First-principles data

Hf0.5Zr0.5O2:Ge (6.25 cat%) in the monoclinic P21/c phase, epitaxially strained to the (111) plane of the polar phase at +3% biaxial strain, in its own lowest-energy orientation, single Hf15Zr15Ge2O64 SQS; r2SCAN+rVV10; crystal density 7.977 g/cm^3; effective polar optical phonon frequency 333 1/cm
an adatom of F on free-standing monolayer 1T-HfS2; HSE06 (remark: depends on the cell's size; not checked against measurements); defect formation energy in the neutral charge state, with the chemical potential set by F2 gas -1.15 eV
Pd_4 cluster on 1L-WSe2, best structure from the search, no reaction with the substrate; HSE06+D3(BJ)//r2SCAN+rVV10 (remark: the same calculation in r2SCAN+rVV10 missed its lab check); cluster binding energy per atom vs. separated adatoms on the surface (positive = bound) 0.17 eV; energy released per atom on forming the adsorbed cluster from free gas-phase atoms (positive if exothermic) 2.21 eV; fragmentation energy, N → 2 + 2 atoms, both fragments adsorbed 0.53 eV
TaI* + H* → Ta* + HI* step on the Al-terminated (110) facet of Al3Ta; r2SCAN+rVV10//rev-vdW-DF2 (remark: this method puts whole depositions too far uphill); reaction energy with each species adsorbed separately 2.25 eV